Simulation summary

* HgSr2 [I4/mmm]: r2SCAN+rVV10 volume 38.0 Å³/atom